Simulation summary

Al2SbAs (I-42d), temperature: 300 by HSE06+D3 -> κL,c (300 K, BTE, HSE06) 40.00 W m-1 K-1